First-principles data

At the ωB97X-D3(BJ) level, the gas-phase abstraction pathway from MoO2I2 + SiH3 to MoO2I + SiH3I shows a reacting Mo-I bond length in reactant 1 of 2.57 Å, a Mayer bond index for the Mo-I bond that reacts in the first reactant of 1.12 and a net charge on the Mo atom in reactant 1 by Hirshfeld partitioning of 0.75 e. According to ωB97X-D3(BJ), the vapor-phase ligand metathesis of MoO2Cl2 with AlI3 giving MoO2ClI and AlClI2 has a Mo–I internuclear separation for the new bond in the first-listed product of 2.57 Å, a Mayer bond index for the Mo-I bond formed in the first product of 1.12 and a q_Hirshfeld(Mo) in product 1 of 0.82 e. According to ωB97X-D3(BJ), the gas-phase ligand exchange MoI4 + AlH3 → MoHI3 + AlH2I has a reacting Mo-I bond length in reactant 1 of 2.53 Å, a Mayer bond index for the Mo-I bond that reacts in the first reactant of 1.28, a net charge on the Mo atom in reactant 1 by Hirshfeld partitioning of 0.34 e, a length of the reacting Al–H bond in the second reactant of 1.59 Å, a Mayer bond order of the reacting Al-H bond in the second reactant of 0.95 and a Hirshfeld atomic charge q(Al) in the second reactant of 0.49 e. At the ωB97X-D3(BJ) level, the MoHI3···Al(CH3)2I product complex formed by gas-phase ligand exchange between MoI4 and AlH(CH3)2 (in the S = 1 spin state) shows a distance between the Mo and I atoms whose bond is broken in the reaction of 2.76 Å, a Mayer bond order of the Mo–I bond broken in the reaction of 0.73, a distance between the Al and H atoms whose bond is broken in the reaction of 4.60 Å, a Mayer bond order of the Al–H bond broken in the reaction of 0.00, a Mo–H distance (bond formed in the reaction) of 1.66 Å and a Mo-H Mayer bond order (bond formed by the reaction) of 0.95. At the ωB97X-D3(BJ) level, the initial complex of MoO2I2 with Al(CH3)2Cl on the gas-phase ligand-exchange pathway to MoO2ClI + Al(CH3)2I (S = 0) shows a distance between the Mo and I atoms whose bond is broken in the reaction of 2.57 Å, a Mayer bond order of the Mo–I bond broken in the reaction of 1.23, a distance between the Al and Cl atoms whose bond is broken in the reaction of 2.25 Å, a Mayer bond order of the Al–Cl bond broken in the reaction of 0.66, a Mo–Cl distance (bond formed in the reaction) of 2.74 Å and a Mo-Cl Mayer bond order (bond formed by the reaction) of 0.47. According to ωB97X-D3(BJ), gaseous MoI (name: molybdenum monoiodide) has an interatomic distance d(Mo-I) of 2.604 Å. At the ωB97X-D3(BJ) level, the gas-phase reaction MoOCl4 + HI → MoOCl3I + HCl shows a Mo–I internuclear separation for the new bond in the first-listed product of 2.63 Å, a Mayer bond index for the Mo-I bond formed in the first product of 1.18, a q_Hirshfeld(Mo) in product 1 of 0.76 e, a distance between the newly bonded H and Cl atoms in the second product of 1.28 Å and a Mayer bond index for the H-Cl bond formed in the second product of 0.99. According to ωB97X-D3(BJ), gaseous MoI4 (name: molybdenum tetraiodide) has a center–ligand internuclear distance R(Mo–I) of 2.532 Å and an angle I-Mo-I of 109 deg. According to ωB97X-D3(BJ), the gas-phase reaction MoOCl3 + HI → MoOCl2I + HCl has a Mo–I internuclear separation for the new bond in the first-listed product of 2.56 Å, a Mayer bond index for the Mo-I bond formed in the first product of 1.21, a q_Hirshfeld(Mo) in product 1 of 0.69 e, a distance between the newly bonded H and Cl atoms in the second product of 1.28 Å and a Mayer bond index for the H-Cl bond formed in the second product of 0.99. According to PBE0-D3(BJ), gaseous MoO2I2 has a distance from the Mo center to the coordinated I atom of 2.599 Å, a distance from the Mo center to the coordinated O atom of 1.662 Å, a q_IAO(Mo) of the central atom of 1.37 e and an atoms-in-molecules (AIM) charge of the central Mo of 2.20 e.